Computed values

When gaseous [InF3]2 (name: indium trifluoride dimer) is calculated with ωB97M-V//ωB97X-D3(BJ), the F 2p component of the MO emptied upon vertical ionization is 97 % and the RMS radius of the orbital vacated by vertical ionization is 2.8 Å.
When gaseous GeF4 (name: germanium tetrafluoride) is calculated with ωB97M-V//ωB97X-D3(BJ), the F 2p component of the MO emptied upon vertical ionization is 100 % and the RMS radius of the orbital vacated by vertical ionization is 1.8 Å.